formula	symmetry	case	theory	remark	result
amorphous oxide of In and Zn in the atomic ratio 1:2	-	O atom (neighbours Zn at 2.03 Å (which has 5 O), In at 2.09 Å (3 O), In at 2.11 Å (5 O), Zn at 2.14 Å (4 O); 2.93 Å from the defect) at an O vacancy (charge 0; the missing O was bonded to 3 In and 1 Zn; nearest metals In at 1.2 Å, Zn at 2.1 Å, In at 2.3 Å, In at 3.1 Å and In at 3.2 Å)	r2SCAN meta-GGA	such values missed their lab check; a learned potential made the glass; the structure isn't a minimum in HSE06; the sign means little, as η is near 1	¹⁷O quadrupolar coupling constant C_Q 2.73 MHz; quadrupolar asymmetry 0.85
bare Cu(111)	-	ordered monolayer of the thiol C4H10S (R-SH → RS* + ½ H2, R = butyl), 4.55 molecules per nm², 1 per cell	BEEF-vdW on rev-vdW-DF2 geometries	not checked against measurements	bare-substrate work function 4.98 eV
amorphous Hf2Si2O5N2	-	reaction Si-N + NH3 → Si-NH2 + H-N of one molecule with one Si-N bond, at one 1.72 Å bond picked as typical, with the attacked Si bonded to 2 O and 2 N, and the leaving N to 3 Si at angles of 109° and 128° to the bond	r2SCAN on r2SCAN+rVV10 geometries	barely checked against measurements; a learned potential made the glass; other bonds change too; probably about 0.2 eV too low, to judge by coupled cluster on molecules; the search is unsure in glasses with a metal; the attacked bond doesn't fully break	ΔE‡ (relative to the separated gas molecule and glass) 2.45 eV; E_act with respect to the molecule's most favorable state next to the bond 1.84 eV
isolated slab with 2 metal-atom layers built from bulk P21/c Hf0.5Zr0.5O2 in the (111) orientation	-	alternating Hf and Zr planes, in-plane lattice parameters relaxed, as-cut areas used, clean surfaces	r2SCAN+rVV10	this method missed its lab check; the film left that phase as it relaxed, and what it became depends on the search	Δd_1,2/d_bulk (cation layers counted from the surface, average of both surfaces) 8.2 %
gallium nitride (GaN)	No. 186	hexagonal wurtzite, compressive loading parallel to [0001], cell otherwise free to deform	r2SCAN meta-GGA	-	ρv² of the softest acoustic phonon as q → 0 (compressive strain ε = 12%) 25.3 GPa
gas-phase reaction [LaMe3]2 → 2 LaMe3	-	-	r2SCAN-D4//PBE0-D3(BJ)	not checked against measurements	dissociation enthalpy at 298 K 223.0 kJ mol⁻¹
the gas-phase dissociative electron attachment e⁻ + HfF3(NH2) → HfF3 + NH2⁻	-	-	r2SCAN-D4//ωB97X-D3(BJ)	not checked against measurements	0 K thermochemical threshold energy 3.93 eV
molybdenum phosphide (MoP)	No. 187	freestanding 3.02-nm-thick (0001)-oriented thin film, 19 atomic layers, P-terminated on both sides, T = 300 K, transport along [11-20]	RPBE on rescaled r2SCAN geometries	not checked against measurements	ballistic conductance per unit width at E − E_F = -0.2 eV 20.1 G₀/nm; ballistic conductance per unit width at E − E_F = -0.1 eV 20.2 G₀/nm; ballistic conductance per unit width at E − E_F = +0.1 eV 23.3 G₀/nm; ballistic conductance per unit width at E − E_F = +0.2 eV 21.9 G₀/nm
gadolinium- and gallium-doped Pca2_1 ZrO2 with the two dopants on 3.12% and 3.12% of the cation sites respectively and 1.56% of the O sites vacant for charge compensation	-	cell and ions relaxed to zero stress, single Zr30GdGaO63 SQS cell	r2SCAN+rVV10	-	effective CN of Gd 6.8; average bond length l_av of Gd 2.294 Å; effective CN of Zr 6.6; average bond length l_av of Zr 2.143 Å; effective CN of Ga 4.3; average bond length l_av of Ga 1.935 Å
β-Si3N4(0001) with 6.0 NH2 and 6.0 NH per nm²	-	etch step (*N)2SiF2 + HF(g) + iPrOH(g) → (*N)SiF3 + *NH + CH3(CH(CH3)(OH))(g) (HF breaking the Si-N back bond, with iPrOH as the proton's relay; once the site has reacted with 1 HF; the site also has a dative bond to *NH2), 1.50 nm² cell	r2SCAN+rVV10	not checked against measurements	ΔE (separated reactants → separated products) -0.72 eV; adsorbed product complex energy with respect to the isolated reactants -1.31 eV
an extra Cu atom in amorphous Ta3N5	-	charge +1, mean over cells' lowest sites	r2SCAN meta-GGA	a learned potential made the glass	Bader charge of Cu 0.66 e; total magnetisation 0 μ_B
gas-phase reaction MoCpEt(CO)3 → MoCpH(CO)3 + C2H4	-	-	ωB97M-V//PBE0-D3(BJ)	not checked against measurements	enthalpy of activation, ΔH‡, at T = 298 K for one step 203.9 kJ mol⁻¹; Gibbs free energy of activation at 298 K and 1 bar (one step) 202 kJ mol⁻¹; Gibbs free energy of activation at 500 K and 1 bar (one step) 200 kJ mol⁻¹; Gibbs free energy of activation at 700 K and 1 bar (one step) 198 kJ mol⁻¹